First-principles data

compound & symmetry & functional & fluorine K-edge XANES linear dichroic signal [Mb] & BSE core-exciton binding energy of the first F K-edge peak [eV] \\
\hline
ordered Cs$_{0.5}$Na$_{0.5}$F & No. 129 & BSE on r2SCAN & 2.15 & 0.8 \\